First-principles data

We ran DFT-r2SCAN on Hf3Ti4 in P63/m and found that its N(E_F) including spin-orbit coupling is 0.88 per eV per atom and its cohesion energy calculated with SO coupling is 5.20 eV/atom. We ran DFT-r2SCAN on Hf3Mo2Pt in P-3m1 and found that its N(E_F) including spin-orbit coupling is 0.72 per eV per atom. We ran DFT-r2SCAN on Pd4Au3Zn2 in C2/m and found that its N(E_F) including spin-orbit coupling is 0.28 per eV per atom. When AuSiTe in Pnma is calculated with r2SCAN+rVV10, the N(E_F) including spin-orbit coupling is 0.21 per eV per atom.